Simulation summary

the gas-phase protolysis Pt(CH3)2(cod) + CH3SH → Pt(CH3S)(CH3)(cod) + CH4, cod: 1,5-cyclooctadiene / transition-state theory with Eckart tunneling on PW6B95-D3(BJ)//ωB97X-D3(BJ) (remark: the same calculation in ωB97M-V missed its lab check on rates) / log₁₀ of the second-order rate constant (cm³ molecule⁻¹ s⁻¹) in the infinite-pressure limit at 100 °C -29.2 / log₁₀ of the second-order rate constant (cm³ molecule⁻¹ s⁻¹) in the infinite-pressure limit at 200 °C -26.3 / log₁₀ of the second-order rate constant (cm³ molecule⁻¹ s⁻¹) in the infinite-pressure limit at 300 °C -24.4 / log₁₀ of the second-order rate constant (cm³ molecule⁻¹ s⁻¹) in the infinite-pressure limit at 400 °C -23.0
ligand redistribution TaBr5(g) + BCl3(g) → TaBr4Cl(g) + BBrCl2(g) / transition-state theory with Eckart tunneling on PW6B95-D3(BJ)//ωB97X-D3(BJ) (remark: not checked against measurements) / log₁₀ of the second-order rate constant (cm³ molecule⁻¹ s⁻¹) in the infinite-pressure limit at 100 °C -16.3 / log₁₀ of the second-order rate constant (cm³ molecule⁻¹ s⁻¹) in the infinite-pressure limit at 200 °C -16.0 / log₁₀ of the second-order rate constant (cm³ molecule⁻¹ s⁻¹) in the infinite-pressure limit at 300 °C -15.8 / log₁₀ of the second-order rate constant (cm³ molecule⁻¹ s⁻¹) in the infinite-pressure limit at 400 °C -15.7
gas-phase protolytic ligand exchange between ScCl3 and CH3C(O)OH forming Sc(CH3C(O)O)Cl2 and HCl / transition-state theory with Eckart tunneling on r2SCAN-D4//ωB97X-D3(BJ) (remark: the same calculation in ωB97M-V missed its lab check on rates; in ωB97M-V at 300 °C it's limited by collisions, so only an upper bound; overstated, as the saddle lies below the reactants) / log₁₀ of the second-order rate constant (cm³ molecule⁻¹ s⁻¹) in the infinite-pressure limit at 100 °C -9.5 / log₁₀ of the second-order rate constant (cm³ molecule⁻¹ s⁻¹) in the infinite-pressure limit at 200 °C -9.4 / log₁₀ of the second-order rate constant (cm³ molecule⁻¹ s⁻¹) in the infinite-pressure limit at 300 °C -9.4 / log₁₀ of the second-order rate constant (cm³ molecule⁻¹ s⁻¹) in the infinite-pressure limit at 400 °C -9.4
gas-phase reaction Ru(dmpd)2 + C6H5OH → Ru(OC6H5)(dmpd) + Hdmpd, second reactant: a molecular model of a phenolic hydroxyl; surface modeled: an oxidised carbon mask, or a resist; Hdmpd: 2,4-dimethyl-1,3-pentadiene, dmpd: 2,4-dimethylpentadienyl / transition-state theory with Eckart tunneling on r2SCAN-D4//ωB97X-D3(BJ) (remark: not checked against measurements; part of the path wasn't followed, so the barrier may be higher) / log₁₀ of the second-order rate constant (cm³ molecule⁻¹ s⁻¹) in the infinite-pressure limit at 100 °C -22.3 / log₁₀ of the second-order rate constant (cm³ molecule⁻¹ s⁻¹) in the infinite-pressure limit at 200 °C -19.9 / log₁₀ of the second-order rate constant (cm³ molecule⁻¹ s⁻¹) in the infinite-pressure limit at 300 °C -19.2 / log₁₀ of the second-order rate constant (cm³ molecule⁻¹ s⁻¹) in the infinite-pressure limit at 400 °C -18.7
gas-phase ligand exchange Hf(N(CH3)2)3Cp + SiH2Cl2 → Hf(N(CH3)2)2CpCl + SiH2ClN(CH3)2 / transition-state theory with Eckart tunneling on r2SCAN-D4//ωB97X-D3(BJ) (remark: not checked against measurements; overstated, as the saddle lies below the reactants) / log₁₀ of the second-order rate constant (cm³ molecule⁻¹ s⁻¹) in the infinite-pressure limit at 100 °C -19.7 / log₁₀ of the second-order rate constant (cm³ molecule⁻¹ s⁻¹) in the infinite-pressure limit at 200 °C -19.2 / log₁₀ of the second-order rate constant (cm³ molecule⁻¹ s⁻¹) in the infinite-pressure limit at 300 °C -18.9 / log₁₀ of the second-order rate constant (cm³ molecule⁻¹ s⁻¹) in the infinite-pressure limit at 400 °C -18.6
the gas-phase abstraction Rh(MeCp)(chd) + H → Rh(cyclo[CH2CHCHCHCHCH])(MeCp) + H2, chd: 1,3-cyclohexadiene / transition-state theory with Eckart tunneling on ωB97M-V//ωB97X-D3(BJ) (remark: not checked against measurements) / log₁₀ of the second-order rate constant (cm³ molecule⁻¹ s⁻¹) in the infinite-pressure limit at 100 °C -12.6 / log₁₀ of the second-order rate constant (cm³ molecule⁻¹ s⁻¹) in the infinite-pressure limit at 200 °C -12.2 / log₁₀ of the second-order rate constant (cm³ molecule⁻¹ s⁻¹) in the infinite-pressure limit at 300 °C -12.0 / log₁₀ of the second-order rate constant (cm³ molecule⁻¹ s⁻¹) in the infinite-pressure limit at 400 °C -11.7
gas-phase reaction Hf(MeCp)2(CH3)2 + SiF(OH)(OSiH3)2 → Hf(OSiF(OSiH3)2)(MeCp)2(CH3) + CH4, second reactant: a molecular model of a silanol beside a fluoride; surface modeled: silica / transition-state theory with Eckart tunneling on r2SCAN-D4//ωB97X-D3(BJ) (remark: not checked against measurements; overstated, as the saddle lies below the reactants) / log₁₀ of the second-order rate constant (cm³ molecule⁻¹ s⁻¹) in the infinite-pressure limit at 100 °C -18.4 / log₁₀ of the second-order rate constant (cm³ molecule⁻¹ s⁻¹) in the infinite-pressure limit at 200 °C -18.3 / log₁₀ of the second-order rate constant (cm³ molecule⁻¹ s⁻¹) in the infinite-pressure limit at 300 °C -18.3 / log₁₀ of the second-order rate constant (cm³ molecule⁻¹ s⁻¹) in the infinite-pressure limit at 400 °C -18.2
gas-phase protolysis Ni(EtCp)2 + CH3OH → Ni(CH3O)(EtCp) + EtCpH, EtCpH: 1-ethylcyclopentadiene / transition-state theory with Eckart tunneling on ωB97M-V//ωB97X-D3(BJ) (remark: this method missed its lab check on rates) / log₁₀ of the second-order rate constant (cm³ molecule⁻¹ s⁻¹) in the infinite-pressure limit at 100 °C -27.2 / log₁₀ of the second-order rate constant (cm³ molecule⁻¹ s⁻¹) in the infinite-pressure limit at 200 °C -24.6 / log₁₀ of the second-order rate constant (cm³ molecule⁻¹ s⁻¹) in the infinite-pressure limit at 300 °C -22.9 / log₁₀ of the second-order rate constant (cm³ molecule⁻¹ s⁻¹) in the infinite-pressure limit at 400 °C -21.6
the gas-phase reaction MoO2Br2 + Si(NH2)(OSiH3)3 → MoO(OSi(OSiH3)3)(NH2)Br2, second reactant: a molecular model of an amino group on oxide; surface modeled: silicon oxynitride / transition-state theory with Eckart tunneling on PBE0-D3(BJ)//ωB97X-D3(BJ) (remark: not checked against measurements; another of the model's groups binds in the highest saddle, which may lie too low) / log₁₀ of the second-order rate constant (cm³ molecule⁻¹ s⁻¹) in the infinite-pressure limit at 100 °C -20.1 / log₁₀ of the second-order rate constant (cm³ molecule⁻¹ s⁻¹) in the infinite-pressure limit at 200 °C -19.8 / log₁₀ of the second-order rate constant (cm³ molecule⁻¹ s⁻¹) in the infinite-pressure limit at 300 °C -19.6 / log₁₀ of the second-order rate constant (cm³ molecule⁻¹ s⁻¹) in the infinite-pressure limit at 400 °C -19.4
the gas-phase ligand exchange Pt(acac)2 + BCl3 → Pt(acac)Cl + BCl2OC(CH3)(CHC(CH3)(O)), acac: acetylacetonate / transition-state theory with Eckart tunneling on r2SCAN-D4//ωB97X-D3(BJ) (remark: not checked against measurements; the pair may be trapped as a complex) / log₁₀ of the second-order rate constant (cm³ molecule⁻¹ s⁻¹) in the infinite-pressure limit at 100 °C -20.6 / log₁₀ of the second-order rate constant (cm³ molecule⁻¹ s⁻¹) in the infinite-pressure limit at 200 °C -19.4 / log₁₀ of the second-order rate constant (cm³ molecule⁻¹ s⁻¹) in the infinite-pressure limit at 300 °C -18.6 / log₁₀ of the second-order rate constant (cm³ molecule⁻¹ s⁻¹) in the infinite-pressure limit at 400 °C -18.0
gas-phase silylation ScCp2Cl + SiH4 → Sc(SiH3)CpCl + CpH / transition-state theory with Eckart tunneling on PBE0-D3(BJ)//ωB97X-D3(BJ) (remark: not checked against measurements) / log₁₀ of the second-order rate constant (cm³ molecule⁻¹ s⁻¹) in the infinite-pressure limit at 100 °C -36.0 / log₁₀ of the second-order rate constant (cm³ molecule⁻¹ s⁻¹) in the infinite-pressure limit at 200 °C -29.8 / log₁₀ of the second-order rate constant (cm³ molecule⁻¹ s⁻¹) in the infinite-pressure limit at 300 °C -25.9 / log₁₀ of the second-order rate constant (cm³ molecule⁻¹ s⁻¹) in the infinite-pressure limit at 400 °C -23.5
gas-phase ligand exchange Ti(N(CH3)2)3Cp + AlH3 → TiH(N(CH3)2)3 + AlH2Cp / transition-state theory with Eckart tunneling on r2SCAN-D4//ωB97X-D3(BJ) (remark: not checked against measurements) / log₁₀ of the second-order rate constant (cm³ molecule⁻¹ s⁻¹) in the infinite-pressure limit at 100 °C -15.4 / log₁₀ of the second-order rate constant (cm³ molecule⁻¹ s⁻¹) in the infinite-pressure limit at 200 °C -14.5 / log₁₀ of the second-order rate constant (cm³ molecule⁻¹ s⁻¹) in the infinite-pressure limit at 300 °C -14.4 / log₁₀ of the second-order rate constant (cm³ molecule⁻¹ s⁻¹) in the infinite-pressure limit at 400 °C -14.4
gas-phase abstraction pathway from SiBr4 + GeH3 to SiBr3 + GeH3Br / transition-state theory with Eckart tunneling on ωB97M-V//ωB97X-D3(BJ) / log₁₀ of the second-order rate constant (cm³ molecule⁻¹ s⁻¹) in the infinite-pressure limit at 100 °C -20.1 / log₁₀ of the second-order rate constant (cm³ molecule⁻¹ s⁻¹) in the infinite-pressure limit at 200 °C -18.7 / log₁₀ of the second-order rate constant (cm³ molecule⁻¹ s⁻¹) in the infinite-pressure limit at 300 °C -17.7 / log₁₀ of the second-order rate constant (cm³ molecule⁻¹ s⁻¹) in the infinite-pressure limit at 400 °C -17.0
the gas-phase oxidative addition IrCl(CO)3 + SiH2Cl2 → Ir(SiH2Cl)Cl2(CO)3 / transition-state theory with Eckart tunneling on r2SCAN-D4//ωB97X-D3(BJ) (remark: the same calculation in ωB97M-V missed its lab check on rates; may be far slower at low pressure) / log₁₀ of the second-order rate constant (cm³ molecule⁻¹ s⁻¹) in the infinite-pressure limit at 100 °C -29.1 / log₁₀ of the second-order rate constant (cm³ molecule⁻¹ s⁻¹) in the infinite-pressure limit at 200 °C -26.2 / log₁₀ of the second-order rate constant (cm³ molecule⁻¹ s⁻¹) in the infinite-pressure limit at 300 °C -24.3 / log₁₀ of the second-order rate constant (cm³ molecule⁻¹ s⁻¹) in the infinite-pressure limit at 400 °C -22.9
TiCl3I + HI → TiCl2I2 + HCl (gas-phase protonolysis) / transition-state theory with Eckart tunneling on ωB97M-V//ωB97X-D3(BJ) (remark: this method missed its lab check on rates) / log₁₀ of the second-order rate constant (cm³ molecule⁻¹ s⁻¹) in the infinite-pressure limit at 100 °C -23.9 / log₁₀ of the second-order rate constant (cm³ molecule⁻¹ s⁻¹) in the infinite-pressure limit at 200 °C -21.6 / log₁₀ of the second-order rate constant (cm³ molecule⁻¹ s⁻¹) in the infinite-pressure limit at 300 °C -20.1 / log₁₀ of the second-order rate constant (cm³ molecule⁻¹ s⁻¹) in the infinite-pressure limit at 400 °C -19.0
the gas-phase ligand exchange B(CH3)3 + SiCl(CH3)3 → BCl(CH3)2 + Si(CH3)4 / transition-state theory with Eckart tunneling on ωB97M-V//ωB97X-D3(BJ) (remark: not checked against measurements) / log₁₀ of the second-order rate constant (cm³ molecule⁻¹ s⁻¹) in the infinite-pressure limit at 100 °C -41.5 / log₁₀ of the second-order rate constant (cm³ molecule⁻¹ s⁻¹) in the infinite-pressure limit at 200 °C -36.0 / log₁₀ of the second-order rate constant (cm³ molecule⁻¹ s⁻¹) in the infinite-pressure limit at 300 °C -32.4 / log₁₀ of the second-order rate constant (cm³ molecule⁻¹ s⁻¹) in the infinite-pressure limit at 400 °C -29.8